DFT results

crystal & symmetry & system & theory & remark & result \\
\hline
tetragonal Al$_{3}$Ta & I4/mmm & interstitial Al (Al$_\text{i}$), TiAl3 prototype, Pearson symbol tI8 & RPBE + transition-state theory with r²SCAN vibrations & the same calculation in r2SCAN missed its lab check on diffusion in compounds & log10 D$_{d}$ ∥ c (defect diffusivity in cm²/s, T = 300 °C) -14.9 \\
prereaction complex for gas-phase formation of NiH(OH)(CO)$_{3}$ from Ni(CO)$_{3}$ and H$_{2}$O by oxidative addition (OA) & - & spin singlet & ωB97X-D3(BJ) & - & S$_{rel}$ (298 K, 1 bar, separated reactants as zero) -112.9 J/(mol K); Hirshfeld charge of the first reactant fragment -0.16 e \\
near-interface trivalent germanium (two Ge back bonds, one O back bond), GeO$_{2}$ on Ge(001) & - & d$_{int}$ = 0.8 Å (in Ge, from interface #1) & HSE06 & one site in one model & net magnetic moment (spin only) in charge state -1 0.00 Bohr magnetons; d(Ge–O), shortest bond of the Ge atom, q = -1 1.805 Å; IAO charge on the germanium atom (q = -1) 0.42 e \\
solid Y(C12H19N2)(C5H5)2 (C12H19N2 has SMILES CC(C)[N-]C(NC(C)C)=C1C=CC=C1) & - & molecular solid, P21/c, 4 f.u. per primitive cell & rev-vdW-DF2 & this method missed its lab check on differences between like compounds; this functional's sublimation energies depend on the pseudopotentials & electronic energy change on sublimation (no vibrational terms) 149.8 kJ mol⁻¹; sublimation enthalpy at 298 K from the static energy with a −2RT correction 144.8 kJ mol⁻¹; intermolecular cohesive energy (molecules fixed in their crystal conformation) 159.0 kJ mol⁻¹; molecular relaxation energy (gas-phase minimum minus isolated molecule at its crystal geometry) -9.3 kJ mol⁻¹ \\
SiMe3(OH) adsorbed on amorphous SiO2 with 4.1 OH per nm² & - & associative (non-dissociative) adsorption at 0.69 nm⁻² & r²SCAN+rVV10 & one small patch, and a learned potential made the glass; the surface is metastable, as it has a lower form & min. d(H···O), H-bond with surface O-H as the donor 1.60 Å; maximum adsorption-induced Si–O bond length change 0.026 Å; maximum adsorption-induced O–H bond length change 0.013 Å; maximum adsorption-induced Si–C bond length change -0.010 Å \\
adlayer of RuCp on Ru(10-15) & - & supercell area of 1.35 nm² & optB88-vdW//rev-vdW-DF2 & not checked against measurements; a forced packing, past saturation & E$_{f}$ per adsorbate at 5.2 nm⁻² (average, referenced to Ru(s), CH$_{4}$(g) and H$_{2}$(g)) 5.44 eV \\
reduced-density amorphous InGaZnO$_{4}$ (ρ = 4.75 g cm⁻³) & - & O atom (bonded to 1 In, 1 Ga and 1 Zn; 3.62 Å from the defect) at an O vacancy holding one H (charge +1; as H on metal; the missing O was bonded to 3 In; nearest metals In at 2.2 Å, In at 2.2 Å, In at 3.0 Å, Zn at 3.2 Å and In at 3.7 Å) & HSE06 on r²SCAN geometries & such values missed their lab check; a learned potential made the glass & C_Q (e²qQ/h) of ¹⁷O 5.23 MHz \\
cluster of 4 Ir atoms on Si(111) with each top Si atom bonded to one CH$_{3}$ & - & most stable isomer not lying flat on the surface & r²SCAN+rVV10 & - & shortest Ir-Ir internuclear distance in the cluster 2.29 Å; minimum distance to surface H atoms 1.87 Å; net atomic charge summed over the cluster, Bader method -0.08 e; cluster net spin magnetic moment from Hirshfeld analysis 2.0 Bohr magnetons; cluster adhesion energy referenced to the unrelaxed gas-phase cluster in its supported shape (positive means bound) 1.16 eV \\
the gas-phase dissociation VOF3⁺ → VOF2⁺ + F & - & - & ωB97M-V//ωB97X-D3(BJ) & not checked against measurements & D(0 K) 2.24 eV \\
gas-phase reaction Bi(NCO)3 → Bi(NCO)2 + NCO & - & - & PBE0-D3(BJ) & not checked against measurements & reaction enthalpy for bond cleavage at 298 K 292.1 kJ mol⁻¹; ΔS of reaction at T = 298 K and p = 1 bar 173 J/(mol K) \\
Si(001)-(2×1) with all other surface sites capped by H & - & reaction Si2H6(g) → SiH3* + SiH3* (dissociative adsorption; SiH3 goes to the Si atom and SiH3 to the Sn atom) at the two atoms of one dimer (bare Si and bare Sn), 2.36 nm² supercell & r²SCAN+rVV10 & one fragment hasn't reached its own site; other bonds change too & change in zero-point energy from the separated reactants to the product 0.06 eV \\
ordinary Ga–O bond in the vicinity of the interface of amorphous Al$_{2}$O$_{3}$ on amorphous InGaZn$_{4}$O$_{7}$ & - & 0.3 Å into the amorphous InGaZn4O7 from interface 1, total charge 0, reaction: Ga-O + H2 → Ga-H + H-O & r2SCAN & one path at one site in one model; an end point may not be fully relaxed; the products have a lower arrangement; only H's modes are counted; not checked against measurements & ZPE correction to the forward barrier (H) -0.027 eV; zero-point correction to the forward migration or reaction barrier for ²H -0.019 eV; ZPVE correction to the reverse reaction barrier with H -0.126 eV; ZPE(transition state) − ZPE(final state) for deuterium -0.089 eV; ZPE correction to the reaction energy (H) 0.099 eV; difference in zero-point energy between products and reactants, with deuterium 0.070 eV \\
gaseous HfCl4(thf) & - & name: tetrachloro(tetrahydrofuran)hafnium & ωB97X-D3(BJ) & - & largest ∠Cl–Hf–O 178 deg \\
wurtzite AlN & P6$_{3}$mc & Cl dopant on a N site (ClN), defects of charge +2 at 1×10²⁰ cm⁻³, 300 K, single-mode relaxation time approximation, no scattering by free electrons or holes & r²SCAN + T-matrix and Boltzmann transport & this method missed its lab check on dopants that give free carriers; the defect's scattering is probably a little low & frequency below which phonons carry 50% of the heat 3.1 THz; phonon MFP at 50% thermal conductivity accumulation 800 nm \\
reaction NbCl$_{5}$(NH$_{3}$)(g) → NbCl$_{5}$(g) + NH$_{3}$(g) & - & - & B2GP-PLYP-D3(BJ)//ωB97X-D3(BJ) & not checked against measurements & BDE at 0 K 1.10 eV \\
zinc blende InAs & F-43m & Zn dopant on an In site (ZnIn), -1 charge state, excluding phonon scattering by free carriers & HSE06 (partly with r²SCAN force constants) + T-matrix and Boltzmann transport & the same calculation in r2SCAN missed its lab check on dopants that give free carriers; the defect's scattering is probably a little low; the change in the bonds probably reaches beyond the atoms calculated & number density of defects degrading the 300 K lattice thermal conductivity by 10% 6.4e+19 cm⁻³ \\
reaction Rh(EtCp)* → Rh(cyclo[C(CHCH3)CHCHCHCH])* + H* on Rh(111) precovered with 3.0 I per nm² & - & supercell area of 1.01 nm² & rev-vdW-DF2 & - & d$_{TS}$(C-H), breaking bond 1.53 Å; magnitude of the imaginary vibrational wavenumber at the saddle point, slab kept rigid 883 cm^-1; net Bader charge of the adsorbate at the transition state 0.14 e; ZPE correction to E$_{a}$,fwd -0.19 eV \\
hydroxylated m-ZrO$_{2}$(-111) at a bridging OH coverage of 4.5 nm⁻² & - & O atom (in C2F3O2; bonded to C, and to Zr of the surface) of reacted CF3COOH (split into C2F3O2 (on Zr) and H (on O)), θ = 0.75 nm⁻² & PBEsol ΔSCF on r²SCAN+rVV10 geometries & not checked against measurements; other products may be lower & O 1s binding energy minus that of O bonded to C in gaseous CF$_{3}$COOH -2.39 eV \\
reaction Ni(iPr-dad)2* → Ni(CH3CH(CH3)NCHCHNC(CH3)CH3)(iPr-dad)* + H* on Ni/Si-terminated NiSi(111) precovered with 13.0 Si per nm² & - & 1.54 nm² cell, iPr-dad: 1,4-diisopropyl-1,4-diazabutadiene & rev-vdW-DF2 & this method missed its lab check on clean surfaces' barriers; the search may have missed a lower arrangement of the layer; it binds differently on the clean surface; the clean surface's cell may differ in width & ΔE$_{a}$,app (covered − clean), with gas-phase reference states 0.69 eV \\
gaseous Ru(allyl)(CO)2 & - & name: (allyl)dicarbonylruthenium & ωB97M-V//ωB97X-D3(BJ) & - & energy of the relaxed cation relative to the cation at the neutral geometry -1.17 eV; E(anion//anion) − E(anion//neutral) -0.11 eV \\
isolated K⁰–Nb⁰ atom pair & - & lowest state found, E(AB) − E(A) − E(B) & scalar-relativistic MP2 & not checked against measurements & energy relative to the separated atoms at R = 0.35 Å 3858.5 eV; energy relative to the separated atoms at R = 0.4 Å 2678.2 eV; energy relative to the separated atoms at R = 0.45 Å 1908.1 eV; energy relative to the separated atoms at R = 0.5 Å 1404.9 eV; energy relative to the separated atoms at R = 0.6 Å 818.6 eV; energy relative to the separated atoms at R = 0.7 Å 504.1 eV \\
ferroelectric Pca2_1 Hf$_{0.5}$Zr$_{0.5}$O$_{2}$(001) film sandwiched between Ti-terminated TiB$_{2}$(0001) electrodes under short-circuit conditions & - & single-domain ordered-alloy film of 8 cation layers, abrupt interfaces, AlB$_{2}$-type TiB$_{2}$ coherently strained to the film, cubic fluorite as the polarization reference & PBEsol on r²SCAN+rVV10 geometries & not checked against measurements; a band edge is near the Fermi level in r2SCAN+rVV10, so carriers may spill into the film & through-thickness electric field in the film (positive along P, negative against it) -2.6 MV/cm \\
an extra In atom in amorphous SiOₓ with x = 1.5 & - & mean over cells' lowest sites & r²SCAN+rVV10 on r²SCAN geometries & not checked against measurements; the glass is a bond-switching model & transition level ε(+1/0) measured from the VBM 2.03 eV \\
F_O defect in a-In-Ga-Zn-O with a cation ratio of In:Ga:Zn = 2:1:3 & - & Fermi level at E$_{c}$, μ referenced to ½E[F$_{2}$] and ½E[O$_{2}$] & HSE06 (relaxed in HSE06) & a learned potential made the glass; not checked against measurements & σ(E$_{f}$) over sites, q = +1 0.48 eV \\
SiO$_{2}$ (nitrided) on SiC (4H polytype, polar planes) & - & Si atom (bonded to 4 O at 1.60 to 1.63 Å; 4.6 Å from the defect's centre; 4.9 Å into the amorphous SiO2 from the interface at the Si face (0001) of 4H-SiC) at interstitial H (charge +1; 1.6 Å into the amorphous SiO2 from the interface at the Si face (0001) of 4H-SiC) in a stack & HSE06 & one small model of the interface & IAO-derived net atomic charge q(Si) in the ground state 1.83 e \\
gas-phase dissociative ionization e⁻ + AlMe(NiPr2) → Al(NiPr2) + CH3⁺ + 2 e⁻ & - & - & B2GP-PLYP-D3(BJ)//ωB97X-D3(BJ) & not checked against measurements & 0 K thermochemical limit for the reaction 11.38 eV \\
isolated Zr⁰–La⁰ atom pair & - & for the lowest-energy unrestricted determinant found & scalar-relativistic ωB97M-V & unlike r2SCAN's & net number of unpaired electrons at 1.2 Å 1 \\
TiNBr$_{3}$ adsorbed on the N/Ti-terminated TiN(100) surface & - & - & rev-vdW-DF2 & this method missed its lab check & formation energy relative to Ti(s), HBr(g), NH$_{3}$(g) and H$_{2}$(g) -6.70 eV \\
amorphous mixed oxide of indium, gallium and zinc in the atomic proportions 1:3:2 & - & Ga atom (bonded to 4 O; to 5 O without the defect; 3.61 Å from the defect) at an O vacancy holding two H (charge 0; as two H on metals; the missing O was bonded to 2 In, 1 Ga and 1 Zn; nearest metals In at 1.6 Å, Ga at 1.8 Å, Zn at 2.7 Å, In at 3.3 Å and Ga at 3.8 Å) & LAK on r²SCAN geometries & such values missed their lab check; a learned potential made the glass; the structure isn't a minimum in HSE06; includes a lasting rearrangement of the glass & gallium-71 quadrupolar coupling C_Q -14.6 MHz \\
TiO$_{2}$/SiO$_{2}$ superlattice (anatase structure, (001) orientation) & - & stacking: 3/1 cation planes, applied stress: none, space group: C2 & PBEsol & not checked against measurements & computed bandgap energy 2.1 eV \\
adsorbate-free TiN(100) paired with non-crystalline SiO$_{2}$ bearing 4.1 OH per square nanometre & - & initial uptake of MoCl5 after the inhibitor 1-hexyne (100 Pa; a full layer wherever it stays), gas-phase precursor at a pressure of 10 Pa & transition-state theory on r²SCAN+rVV10 (no better than guessing on published processes) & this method missed its lab check on sticking probabilities; first steps on ideal surfaces, not a film's selectivity; one patch of a glass that a learned potential made; the slab has a lower form; this approach missed its lab check on selectivity; uptake on SiO2 may be too low; uptake on TiN(100) is rough & log₁₀ of the uptake-rate ratio of TiN(100) to SiO$_{2}$ at 250 °C -1.4; log₁₀ of the uptake-rate ratio of TiN(100) to SiO$_{2}$ at 400 °C -1.2; log₁₀ of the uptake-rate ratio of TiN(100) to SiO$_{2}$ at 550 °C -1.1 \\
(0001) surface of β-Si$_{3}$N$_{4}$ covered by 6.0 NH$_{2}$ and 6.0 NH per nm² & - & reaction N-Hf(NH2)2(NEtMe)* + NH3 → N-Hf(NH2)3* + HNEtMe (co-reactant's ligand exchange; following N-H* + Hf(NEtMe)4 → N-Hf(NEtMe)3* + HNEtMe and then N-Hf(NEtMe)3* + NH3 → N-Hf(NH2)(NEtMe)2* + HNEtMe and then N-Hf(NH2)(NEtMe)2* + NH3 → N-Hf(NH2)2(NEtMe)* + HNEtMe; the grafted Hf is bonded to one NH and one NH2 of the surface), 1.50 nm² supercell & transition-state theory on r²SCAN+rVV10 & this method missed its lab check on barriers & log10(rate/s⁻¹) per free site from the gas at 1 Torr, 100 °C -0.1; log10(rate/s⁻¹) per free site from the gas at 1 Torr, 200 °C 0.4; log10(rate/s⁻¹) per free site from the gas at 1 Torr, 300 °C 0.7; log10(rate/s⁻¹) per free site from the gas at 1 Torr, 400 °C 1.0; log10 k (s⁻¹) for barrier crossing from the adsorbed state, 100 °C 3.3; log10 k (s⁻¹) for barrier crossing from the adsorbed state, 200 °C 5.3 \\